InGaSTe, sheet, two layers, parallel, S over Ga by r²SCAN+D3(BJ)-ATM => binding energy of the two layers 0.208 J/m²
HgZnS2 (space group P63mc) by PBEsol => volume 22.2 Å³/atom
KLaHfTiO6 (space group Pm), 1 + 1 superlattice by HSE06 => calculated band gap 3.83 eV
tetragonal AlPS$_{2}$Se$_{2}$ (space group P$\bar{4}$) by PBE+D3(BJ) => energy of formation -0.50 eV/atom
GaSe, sheet, two layers, parallel, Se over Se by LAK => electron affinity 3.33 eV
monoclinic W$_{4}$S$_{4}$Se$_{3}$Te (space group Pm) by r²SCAN+D3(BJ) => volume 19.8 Å³/atom
WS2, sheet, two layers, turned 180°, S over a hollow by LDA => electron affinity 4.09 eV
monoclinic palladium platinum telluride PdPtTe$_{2}$ (space group P2$_{1}$/m) by PBE => density of states within about 0.4 eV of the Fermi level 0.487 states/eV per atom